DFT results

According to PBE+D3(BJ), a Cl atom occupying a S lattice site (next to 3 Hf) in ordered Hf0.5Zr0.5SSe (P3m1, #156) (1 out of 8) has a lattice parameter along the a axis of 3.661 Å, a c of 11.87 Å, an average distance from the dopant site to its 3 nearest neighbors of 2.664 Å and a relative variation of the volume per atom of -0.257 %.